Computed values

A neutral I monovacancy (1-fold site) in K2MnI5 [I4mm] (32-atom host supercell) was studied in GAM, where its net spin magnetisation per cell equals 17 μ_B and its maximum atom-resolved spin moment equals 4.251 μ_B.
Within RS-DDH, a neutral Mo-on-Se antisite (next to 2 Mo and 1 W) in WMoS2Se2 [Pmm2] (24-atom cell) is found to have a net spin magnetisation per cell of 2 μ_B and a maximum atom-resolved spin moment of 1.830 μ_B.
Within r2SCAN+D3(BJ)-ATM, a neutral Zn monovacancy in ordered Mg0.4Cd0.4Zn0.2Te [I-4m2] (50-atom host supercell) (remark: doubtful: the moment doesn't fit the electron count, so bands are partly filled on this k-mesh) is found to have a net spin magnetisation per cell of 1.514 μ_B and a maximum atom-resolved spin moment of 0.161 μ_B.
Within r²SCAN, a N dopant on an O site (site 1 of 3) in silicon(IV) oxide (SiO2) [I41/amd] (dopant: N, 3.12%) is found to have a net spin magnetisation per cell of 1 μ_B and a maximum atom-resolved spin moment of 0.606 μ_B.
Within HSE12, a neutral Cl vacancy in AmOCl [P4/nmm] (24-atom cell) is found to have a net spin magnetisation per cell of 49 μ_B and a maximum atom-resolved spin moment of 5.507 μ_B.
Within OFR2, neutral antisite Ga on the P sublattice (site 2 of 5) in Ga5AlP5Sb [Pmm2] (24-atom host supercell) (remark: doubtful) is found to have a net spin magnetisation per cell of 0.346 μ_B and a maximum atom-resolved spin moment of 0.070 μ_B.
An As dopant on a C site in RbAgC2 [P4/mmm] (on 1 of 16 sublattice sites) was studied in PBEsol, where its net spin magnetisation per cell equals 1 μ_B and its maximum atom-resolved spin moment equals 0.318 μ_B.
A neutral Al monovacancy in Na3AlAs2 [Ibam] (48-atom host supercell) was studied in HLE16, where its net spin magnetisation per cell equals 3.002 μ_B and its maximum atom-resolved spin moment equals 0.364 μ_B.
An As dopant on a Ge site in stannite CZGeS [I-42m] (on 1 of 5 sublattice sites) was studied in r2SCAN+rVV10, where its net spin magnetisation per cell equals 1 μ_B and its maximum atom-resolved spin moment equals 0.118 μ_B.
Within r²SCAN, a neutral Cs monovacancy in caesium hexafluoroiridate(IV) (Cs2IrF6) [Fm-3m] (36-atom host supercell) is found to have a net spin magnetisation per cell of 5 μ_B and a maximum atom-resolved spin moment of 0.717 μ_B.
Within PBEsol, a Hf dopant on a vanadium site in scheelite scandium orthovanadate (on 1 of 10 sublattice sites) is found to have a net spin magnetisation per cell of 1 μ_B and a maximum atom-resolved spin moment of 0.090 μ_B.
Within PBEsol, a Cr dopant on a Ge site in alpha-germanium(II) telluride (dopant: Cr, 6.25%) is found to have a net spin magnetisation per cell of 4 μ_B and a maximum atom-resolved spin moment of 3.657 μ_B.
Within N12, a Se dopant on a Cl site in La2CN3Cl [Cmmm] (on 1 of 4 sublattice sites) (remark: doubtful) is found to have a net spin magnetisation per cell of 1 μ_B and a maximum atom-resolved spin moment of 0.209 μ_B.
Na6P2SbSe7 [Cm] (dopant pair: middle) was studied in SOGGA11 (remark: doubtful: the moment doesn't fit the electron count, so bands are partly filled on this k-mesh), where its net spin magnetisation per cell equals 1.069 μ_B and its maximum atom-resolved spin moment equals 0.102 μ_B.
Within TASK, a Cl dopant on an O site in AgNCO [Cmcm] (dopant: Cl, 12.5%) is found to have a net spin magnetisation per cell of 0.998 μ_B and a maximum atom-resolved spin moment of 0.172 μ_B.
A Ru dopant on a Ga site in hexagonal InGaO3 [P63/mmc] (on 1 of 6 sublattice sites) was studied in mBEEF, where its net spin magnetisation per cell equals 3.064 μ_B and its maximum atom-resolved spin moment equals 2.296 μ_B.
A B dopant on a Zn site (site 2 of 3) in 6H-zinc monosulfide (on 1 of 18 sublattice sites) was studied in vdW-DF (remark: doubtful), where its net spin magnetisation per cell equals 0.368 μ_B and its maximum atom-resolved spin moment equals 0.068 μ_B.
A Ru dopant on a Sr site (17-fold site) in β-distrontium silicate (on 1 of 8 sublattice sites) was studied in r²SCAN, where its net spin magnetisation per cell equals 4 μ_B and its maximum atom-resolved spin moment equals 2.864 μ_B.
A Fe dopant on an Ir site in IrTe6I3 [R-3c] (on 1 of 4 sublattice sites) was studied in PBE0, where its net spin magnetisation per cell equals 1 μ_B and its maximum atom-resolved spin moment equals 1.974 μ_B.
A neutral P vacancy (site 5 of 7) in In6AlP7 [R3m] (42-atom cell) was studied in r2SCAN+D3(BJ) (remark: doubtful: the moment doesn't fit the electron count, so bands are partly filled on this k-mesh), where its net spin magnetisation per cell equals 0.875 μ_B and its maximum atom-resolved spin moment equals 0.148 μ_B.
Within mBJ, Ir substituting for Te in TeO3 [R-3c] (1 in 8) is found to have a net spin magnetisation per cell of 3 μ_B and a maximum atom-resolved spin moment of 1.590 μ_B.
Within mBJ, an Ag dopant on an In site in wolframite indium orthoniobate (dopant: Ag, 25%) (remark: doubtful: the cells may be in different spin or electronic states, so their differences needn't come from the stated change) is found to have a net spin magnetisation per cell of 2 μ_B.
A Nb dopant on a Mo site in a sheet of ZnMoF6 (on 1 of 4 sublattice sites) was studied in r²SCAN, where its net spin magnetisation per cell equals 7 μ_B and its maximum atom-resolved spin moment equals 1.594 μ_B.
A vanadium dopant on a Cr site in chromium oxytrifluoride (CrOF3) [P41] (on 1 of 8 sublattice sites) was studied in r2SCAN+rVV10, where its net spin magnetisation per cell equals 7 μ_B and its maximum atom-resolved spin moment equals 0.929 μ_B.